Computed values

bare Cu(111), surface Cu atom (bonded to 9 Cu, and to Si of the adsorbate; level with the adsorbate-free surface's top heavy atom) beside intact adsorbed SiF3, coverage 1.14 per nm² by r²SCAN on r²SCAN+rVV10 geometries -> initial-state Bader charge of Cu (no core hole) -0.23 e, atoms-in-molecules (AIM) charge on Cu with the core vacancy present and its charge counted 0.32 e